GGA-PBEsol predicts that rhombohedral Al₂PAs (R3m) (remark: doubtful: it relaxed to a cell whose proportions differ from the given one's by over 8%) has an electron effective mass of 0.31 m_e. GGA-PBEsol predicts that monoclinic Hg₂Zn₄SSe₅ (Cm) has an E_f of -0.52 eV per atom. r²SCAN+SOC gives tetragonal VRh₈ (I4/mmm) an E_f of -0.19 eV per atom. GGA-PBEsol predicts that trigonal CsKZn₂P₂ (P3̄m1) has a lowest Γ-point phonon frequency excluding acoustic modes (imaginary reported as negative) of 51.15 1/cm.